Computed values

Formula & Space group & Case & Functional & Remark & Result \\
\hline
ordered MoS$_{1.5}$Se$_{0.5}$ & Pmc2$_1$, orthorhombic & atomically thin sheet, 1 layer & rVV10 & - & cleavage energy E$_{cl}$ 0.46 J/m^2 \\
Ca4Pd2Au & R-3m & - & DFT (PBEsol) & - & C$_{33}$ 66.67 GPa; C$_{44}$ 25.45 GPa; Poisson's ratio ν$_H$ in the Hill approximation 0.311; polycrystalline longitudinal sound velocity 3.649 km/s; S-wave velocity of the polycrystalline material 1.910 km/s; θ$_D$^el 218.9 K \\
Mg$_3$Pd$_2$AuGa$_3$ & P$\bar{6}$2m, hexagonal & indium substituting for magnesium, 1 in 9 & OFR2 & doubtful: it includes the strain energy of another functional's geometry & substitutional energy 0.46 eV \\
Mn$_6$Ge$_2$P (10$\bar{1}$0) surface & P$\bar{6}$2m, hexagonal & 16.4 Å film & MACE-MPA-0 (machine-learned potential) & - & γ$_{surf}$ 1.63 J/m^2 \\
Rb$_4$Hg$_2$O (0 1 0) surface & C2/m, monoclinic & 10.6 Å film & DFT (LDA) & - & near-Fermi-level density of states (DOS, window half-width ≈ 0.2 eV) 0.545 states/eV per atom \\
Ti$_3$FeS$_6$ & P$\bar{3}$1c, trigonal & - & PBEsol+DMFT & - & highest long-lived on-site d-electron moment in the paramagnetic (PM) phase 3.009 μB; instantaneous d-shell moment (maximum over sites) 3.142 μB \\
LaScRhSi2 & I-4m2 & (100) surface, 8.3 Å film & MACE-MPA-0 (machine-learned potential) & - & γ$_{surf}$ 1.31 J/m^2 \\
Hf$_3$Co$_2$Cu$_3$ & P31m, trigonal & - & r2SCAN+rVV10 & - & near-Fermi-level density of states (DOS, window half-width ≈ 0.4 eV) 0.716 states/eV per atom \\
Co$_3$Ag$_2$Cu$_2$ (11$\bar{2}$0) surface & R3m, rhombohedral & 5.2 Å film & DFT (PBEsol) & - & avg. NN distance r$_{NN}$ 2.408 angstrom; slab thickness between the outermost nuclei 4.401 angstrom; minimum interatomic distance 2.244 angstrom \\
AgSnBi (1 0 0) surface & I4mm, tetragonal & 6.7 Å film & DFT (PBEsol) & - & vacuum work function 4.12 eV \\
TiNbRu$_2$ (1 1 0) surface & P4/mmm, tetragonal & 6.5 Å film & DFT (PBEsol) & - & vacuum work function 4.60 eV \\
Sc$_3$ZnAl$_2$ (1 1 0) surface & P4/mmm, tetragonal & 4.6 Å film & r2SCAN+rVV10 & doubtful: the cells may differ in a second way, such as a distortion that only some of them made, so their differences needn't come from the stated change & vacuum work function 3.44 eV \\